Within rev-vdW-DF2, atomic H on the ferromagnetic Co(0001) surface (the most weakly bound atom of an adsorbed layer of 14.7 H atoms/nm² (7 per cell), with the others left on the surface, most stable site) is found to have a height h of H above the top atoms of the bare surface of 0.96 Å, a H–Co NN distance of 1.67 Å, a minimum separation between this H and the remaining H adatoms of 2.45 Å, a Bader charge on H of -0.24 e and a change in the total magnetic moment of the slab of -2.5 μ_B.
Within rev-vdW-DF2, the TS geometry for migration of atomic hydrogen into W(100) (1.2 H atoms/nm², between its most stable site up to 2.15 Å deep and that 2.15 to 4.3 Å deep) is found to have a height h of H above the top atoms of the bare surface of -1.78 Å, a H–W NN distance of 1.82 Å and a Bader charge on H of -0.43 e.